Computed values

## IrIn (space group Pm-3m)
PBE results
unit-cell parameter a: 3.257 angstrom
ρ_calc: 14.76 g/cm3
nearest-neighbor distance averaged over all atoms: 2.820 angstrom
shortest Ir–X distance (X in the first shell): 2.820 angstrom
longest Ir–X distance (X = first-shell neighbor): 2.820 angstrom

## HfZrTa₃NbC₆ (space group Cm, #8)
SevenNet-0 (machine-learned potential) results
average volume per atom: 11.7 Å^3/atom

## TaV₄N₅ (space group P-6m2, #187)
PET-OMat-S (machine-learned potential) results
bulk modulus K: 346 GPa

## VFe₂Al (space group Fm-3m, #225)
WC results
remark: without LO-TO splitting
highest phonon wavenumber at q = 0 (without LO–TO splitting): 397 cm^-1

## Sn₇Ge₃Si₂ (space group P3m1, #156), -2.4% uniaxial strain parallel to [1-100]
PBE results
strain averaged over the two transverse directions: 0.744 %

## W (space group P6₃/mmc, #194)
PW91 results
average DOS within approximately ±0.2 eV of the Fermi level: 1.019 states/eV per atom
average Fermi velocity: 5.121 10⁵ m/s

## InGaO₃ (space group R3c, #161), +3% equibiaxial strain in (0001)
PBEsol results
lowest optical phonon frequency at Γ (imaginary shown as negative): 127.4 cm^-1
orientationally averaged electronic relative permittivity εr,∞: 5.145
directionally averaged long-wavelength refractive index: 2.268

## InPO₄ (space group Pnma, #62)
r2SCAN results
unit-cell parameter a: 8.926 angstrom
lattice parameter b: 6.927 angstrom
lattice parameter c: 4.827 angstrom
ρ_calc: 4.669 g/cm3
nearest-neighbor distance averaged over all atoms: 1.621 angstrom
measured: InPO4 (orthorhombic, Cmcm): density = 4.9 g/cm³ (298 K)